Q: What does DFT-PBEsol give for the lanthanum bismuth oxide LaBiO4 [C2/c]?
A: The Debye temperature Θ_D from the average sound velocity is 354.5 K.

Q: What does DFT-r2SCAN give for ordered Na3AlAs1.5P0.5 [Cm]?
A: The formation enthalpy is -0.66 eV/atom.

Task: estimate the HSE06+D3 result for SrO4Br2 [Ccce] (on the lattice of SrO4Cl2).
Answer: average nearest-neighbor distance 1.834 angstrom and average nearest-neighbor distance at the 2-coordinate Br site 1.709 angstrom

Task: estimate the WC result for Ti4CuGaC2 [P-6m2] (remark: doubtful: it includes the strain energy of another functional's geometry).
Answer: formation enthalpy -0.65 eV/atom

Q: What does MACE-MPA-0 (machine-learned potential) give for intermetallic Ti5Pt [Cmmm]?
A: The formation enthalpy is -0.36 eV/atom.

Task: estimate the PET-OMAD-S (machine-learned potential) result for L10 NbIr (+1.6% biaxial strain in the (110) plane).
Answer: strain energy 6.602 meV/atom and average in-plane normal stress (+ tensile, − compressive) 4.162 GPa

Q: What does DFT-PBEsol give for ordered Mg0.6Zn0.2Cd0.2 [Imm2] (at 0.5 GPa)?
A: The V/N is 20.4 A^3/atom.

Q: What does DFT-PBEsol give for Th3P4-type Ti3N4 [I-43d]?
A: The V/N is 8.6 A^3/atom.

Task: estimate the SevenNet-l3i5 (machine-learned potential) result for intermetallic Mg2IrAl3 [R-3m].
Answer: C44 46.65 GPa, Poisson's ratio (Voigt–Reuss–Hill average) 0.338, longitudinal acoustic velocity (polycrystalline average) 5.335 km s⁻¹, S-wave velocity of the polycrystalline material 2.640 km s⁻¹ and Debye temperature Θ_D from the average sound velocity 344.4 K

Task: estimate the HSE12s result for the indium gallium aluminum antimonide InGa5AlSb7 [R3m].
Answer: V/N 29.8 A^3/atom

Q: What does evGW0@r²SCAN give for CsPbBr3 [R-3c] (+1.5% biaxial strain in the (0001) plane)?
A: The calculated bandgap is 3.35 eV.

Q: What does vdW-DF-C09 give for LaLi4Ag2 [I4/mmm]?
A: The DOS near E_F (about ±0.2 eV) is 0.594 states/eV per atom.